## gaseous MoOI2, name: diiodooxomolybdenum
CCSD(T)//ωB97X-D3(BJ) results
remark: not checked against measurements
IP_ad: 8.53 eV
electron affinity (adiabatic): 2.37 eV

## gaseous Ti(O)H, name: hydridooxotitanium
ωB97M-V//ωB97X-D3(BJ) results
remark: not checked against measurements
IP_ad: 7.76 eV
EA_v: 0.97 eV
electron affinity (adiabatic): 1.05 eV
anion VDE: 1.10 eV

## gaseous PtO, name: platinum monoxide
PBE0-D3(BJ)//ωB97X-D3(BJ) results
IP_ad: 9.79 eV

## gaseous OPh, name: phenoxyl radical
CCSD(T)//ωB97X-D3(BJ) results
IP_ad: 8.53 eV
electron affinity (adiabatic): 2.28 eV

## gaseous SiF2(OAc), name: (acetato)difluorosilicon
ωB97M-V//ωB97X-D3(BJ) results
remark: not checked against measurements
IP_ad: 6.31 eV

## gaseous CFCl, name: chlorofluoromethylene
r2SCAN-D4//ωB97X-D3(BJ) results
IP_ad: 9.83 eV

## gaseous WCl2(OH), name: dichloro(hydroxo)tungsten
ωB97M-V//ωB97X-D3(BJ) results
remark: not checked against measurements; a ground state's spin is unsure
IP_ad: 7.70 eV
electron affinity (adiabatic): 1.26 eV
anion VDE: 1.37 eV

## gaseous C2F3O (SMILES F[C]1OC1(F)F)
ωB97M-V//ωB97X-D3(BJ) results
remark: not checked against measurements
adiabatic ionization energy (rearranged cation): 7.80 eV

## gaseous GaMe2(nBu), name: butyldimethylgallium
r2SCAN-D4//ωB97X-D3(BJ) results
remark: not checked against measurements
IP_ad: 7.70 eV

## gaseous Ga(NHMe)3, name: tris(methylamido)gallium
ωB97M-V//ωB97X-D3(BJ) results
remark: not checked against measurements
IP_ad: 7.89 eV

## gaseous SnF3(NMe3), name: trifluoro(trimethylamine)tin
ωB97M-V//ωB97X-D3(BJ) results
remark: not checked against measurements
IP_ad: 7.21 eV

## gaseous CF3O, name: trifluoromethoxy radical
CCSD(T)//ωB97X-D3(BJ) results
remark: not checked against measurements; DFT may falsely share the charge between the ion's pieces
adiabatic ionization energy (the cation is much stretched): 12.82 eV